Simulation summary

Q: What does r2SCAN+rVV10 give for a single Co atom adsorbed on the Pt(111) surface at 1/4 ML C coverage (remark: the added element's arrangement is assumed)?
A: The closest C separation at the energetically most favourable adsorption site is 1.85 angstrom, the elevation above the unadsorbed surface's outermost atom at the energetically lowest site is 0.94 angstrom, the net Bader charge at the lowest-energy adsorption site is 0.73 e and the magnitude of the adatom's Hirshfeld magnetic moment (spin only) at the lowest-energy site is 2.10 μB.